Calculated properties

Formula, Case, Theory, Remark, Lower limit of log10 of the uptake rate on W(110) over that on Si3N4 (150 °C), Lower limit of log10 of the uptake rate on W(110) over that on Si3N4 (250 °C), Lower limit of log10 of the uptake rate on W(110) over that on Si3N4 (350 °C), Upper limit of log10 of the uptake rate on W(110) over that on Si3N4 (150 °C), Upper limit of log10 of the uptake rate on W(110) over that on Si3N4 (250 °C), Upper limit of log10 of the uptake rate on W(110) over that on Si3N4 (350 °C)
bare W(110) versus amorphous Si3N4 with 4.3 NH2 and 4.3 NH per nm², "initial uptake of HfCl4 after the inhibitor bis(dimethylamino)dimethylsilane (100 Pa; a full layer wherever it stays), precursor at 10 Pa", transition-state theory on optB88-vdW//r2SCAN+rVV10 (no better than guessing on published processes), "r2SCAN+rVV10 missed its lab check on sticking probabilities; first steps on ideal surfaces, not a film's selectivity; one patch of a glass that a learned potential made; the limits are for a further step that takes 1 s or no time; the slab has a lower form; this approach missed its lab check on selectivity; uptake on Si3N4 may be too high; uptake on W(110) is rough", -9.3, -10.9, -12.0, -2.6, -2.9, -3.1